formula, space group, system, theory, remark, surface energy γ [J m⁻²]
(010) orthorhombic Ta3O7F surface, "Cmmm, No. 65", 5.3 Å thick, SevenNet-l3i5+D3(BJ) (machine-learned potential), -, 1.56
(110) rock-salt ZrN surface, "Fm-3m, No. 225", 9.7 Å thick, AM05, -, 2.87
(100) tetragonal NiPt2 surface, "I4/mmm, No. 139", 5.4 Å thick, r²SCAN+SOC, -, 1.98
(001) orthorhombic Rh3Zr2Hf surface, "Immm, No. 71", 14.9 Å thick, r²SCAN, -, 1.62
(10-10) hexagonal Al3RuHf2 surface, "P63/mmc, No. 194", 4.5 Å thick, r²SCAN, -, 1.89
(0001) rhombohedral Al2Ga2Rh3 surface, "R-3m, No. 166", 6.7 Å thick, GAM, doubtful: it includes the strain energy of another functional's geometry, 0.95
(100) tetragonal PdCo3Fe4 surface, "I4/mmm, No. 139", 5.8 Å thick, HISS, doubtful: it includes the strain energy of another functional's geometry, 1.90
(100) tetragonal CoTiGe2 surface, "P4/nmm, No. 129", 3.7 Å thick, DFT-LDA, doubtful: it includes the strain energy of another functional's geometry, 1.61
(110) Heusler InAg2Y surface, -, 4.9 Å thick, MS-PBEl, doubtful: it includes the strain energy of another functional's geometry, 0.96
(100) monoclinic RhCa2F8 surface, "C2/m, No. 12", 9.0 Å thick, GGA-PBEsol, -, 0.46
(11-20) rhombohedral Al4CuNi2 surface, "R3m, No. 160", 4.1 Å thick, PET-OMat-S (machine-learned potential), -, 1.40
(11-20) rhombohedral Al4GaP2As3 surface, "R3m, No. 160", 4.0 Å thick, r²SCAN, -, 0.70
(11-20) rhombohedral InSbSnS surface, "R3m, No. 160", 7.1 Å thick, GGA-PBEsol, -, 0.31
(100) tetragonal AlIr2HfSr surface, "I-4m2, No. 119", 4.2 Å thick, SevenNet-0 (machine-learned potential), -, 1.07
(101) tetragonal Al5Sc4Mg surface, "P4/mmm, No. 123", 9.3 Å thick, r²SCAN, -, 1.46
RhZnSb, F-43m, "(110) surface, 4.3 Å film", PET-OMat-S (machine-learned potential), -, 0.81